Simulation summary

We ran r²SCAN on La2Ag4Zn3Ga in P-4m2 and found that its per-atom electron population of the occupied Zn(3d) states is 10, its Zn 3d-band center vs. E_F (occupied states) is -7.43 eV, its per-atom electron population of the occupied Ga(4s) states is 1.4, its Ga 4s-band center vs. E_F (occupied states) is -6.27 eV, its per-atom electron population of the occupied Ga(4p) states is 2.7 and its Ga 4p-band center vs. E_F (occupied states) is -2.38 eV.
When the magnesium zinc nickel oxide Mg30ZnNiO32 in P4/mmm, tetragonal is calculated with r²SCAN+U, the per-atom electron population of the occupied Zn(3d) states is 9.9, the normalized first moment of the occupied Zn 3d projected density of states about the VBM is -4.43 eV, the per-atom electron population of the occupied Ni(3d) states is 8.2, the normalized first moment of the occupied Ni 3d projected density of states about the VBM is -2.49 eV, the per-atom electron population of the occupied O(2p) states is 5.5 and the normalized first moment of the occupied O 2p projected density of states about the VBM is -2.30 eV.
We ran r²SCAN+rVV10 on C18H10S2 in P21/c, monoclinic and found that its per-atom electron population of the occupied C(2p) states is 3.1, its per-atom electron population of the occupied H(1s) states is 0.7, its normalized first moment of the occupied H 1s projected density of states about the VBM is -6.42 eV, its per-atom electron population of the occupied S(3p) states is 4.0 and its normalized first moment of the occupied S 3p projected density of states about the VBM is -4.03 eV.
When BeCl2·4H2O in P21/c, monoclinic is calculated with r²SCAN+rVV10, the per-atom electron population of the occupied O(2p) states is 5.0, the normalized first moment of the occupied O 2p projected density of states about the VBM is -4.57 eV, the per-atom electron population of the occupied H(1s) states is 0.4, the normalized first moment of the occupied H 1s projected density of states about the VBM is -6.86 eV, the per-atom electron population of the occupied Cl(3p) states is 5.6 and the normalized first moment of the occupied Cl 3p projected density of states about the VBM is -0.48 eV.